Computed values

ZrSi2O6 [P-31m, No. 162] by rigid-ion Morse (force field) -> bulk modulus 283 GPa
In4Se3S3 [Cm, No. 8] by LDA (remark: doubtful) -> mean electron effective mass 0.33 electron masses